We ran r2SCAN+rVV10 on CoCrS2 [No. 115] and found that its Co RMS displacement per axis at 0 K is 0.045 Å, its Cr RMS displacement per axis at 0 K is 0.044 Å and its S RMS displacement per axis at 0 K is 0.051 Å.
When AgAlSeS [Cc] is calculated with DFT (r2SCAN), the Ag RMS displacement per axis at 0 K is 0.055 Å, the Al RMS displacement per axis at 0 K is 0.053 Å, the Se RMS displacement per axis at 0 K is 0.045 Å and the S RMS displacement per axis at 0 K is 0.053 Å.
We ran DFT (r2SCAN) on FeGeOS [No. 29] and found that its Fe RMS displacement per axis at 0 K is 0.053 Å, its Ge RMS displacement per axis at 0 K is 0.047 Å, its O RMS displacement per axis at 0 K is 0.065 Å and its S RMS displacement per axis at 0 K is 0.055 Å.
When Cu3MnSe4 [No. 121] is calculated with DFT (r2SCAN), the Cu RMS displacement per axis at 0 K is 0.053 Å, the Mn RMS displacement per axis at 0 K is 0.052 Å and the Se RMS displacement per axis at 0 K is 0.047 Å.